A (100)-oriented surface of Al2 Pt1 Si1 Sr1 (space group I4mm) (10.5 Å thick) was studied in DFT (PBEsol), where its surface energy equals 1.23 J/m2.
Within LAK, Ag1 Ga1 Mg2 S4 (space group I-42m) is found to have a calculated smallest direct gap of 3.117 eV.
Within HISS, a (110)-oriented slab of Ca1 Cu1 Ga1 La1 (~10 Å thick, outermost Ca replaced by Ba) is found to have a work function of 2.28 eV.
The (110) surface of CrMn2Si (space group Fm-3m) (5.9 Å film) was studied in DFT (PBEsol) (remark: doubtful), where its mean distance to the nearest neighbour equals 2.364 Å, its distance between the film's outermost nuclei equals 4.304 Å and its shortest distance between two atoms equals 2.345 Å.
Within r2SCAN meta-GGA, As1 Br6 Cd1 Tl1 (space group P312) is found to have a calculated band gap of 2.72 eV.
Within PET-MAD-S 1.6+D3(BJ) (machine-learned potential), Cs1 H1 K1 P1 (space group P3m1) (remark: doubtful: it relaxed to a cell whose proportions differ from the given one's by over 8%) is found to have a volume of 29.5 Å³/atom.
Within HSE06 hybrid DFT, a (100)-oriented surface of ordered In₀.₆Ga₀.₄Sb (space group I-4m2) (9.0 Å thick) is found to have an ionization potential of 4.84 eV.
Ag1 Cd1 Ga1 Te3 (space group Cc) was studied in HSE06 hybrid DFT, where its lattice constant a equals 7.861 Å, its lattice constant b equals 13.47 Å, its lattice constant c equals 7.862 Å, its density equals 5.749 g/cm³, its mean distance to the nearest neighbour equals 2.679 Å and its β of the conventional cell equals 110.9 °.
Within optPBE-vdW, a (101)-oriented surface of Cu5 Rh1 (space group P4/mmm) (10.0 Å thick) (remark: doubtful: it includes the strain energy of another functional's geometry) is found to have a surface energy of 1.64 J/m2.
Within DFT (PBEsol), C2 Cr3 Hf1 N2 (space group P-1) (remark: doubtful: it relaxed to a cell whose proportions differ from the given one's by over 8%) is found to have a volume of 9.1 Å³/atom.
Within HSE06 hybrid DFT, a S_Se× center (site 1 of 2) in Cd6 S1 Se5 (space group P31m) (supercell size: 36 atoms) is found to have a calculated widest gap near the Fermi level of 1.633 eV and a calculated gap between filled and empty levels of 1.633 eV.
A (110)-oriented surface of Bi1 Ga1 Pt2 Zr2 (space group I-42d) (8.9 Å thick) was studied in r2SCAN meta-GGA (remark: doubtful: the gap is so narrow that the bands may be crossed or inverted), where its calculated smallest direct gap equals 0.047 eV.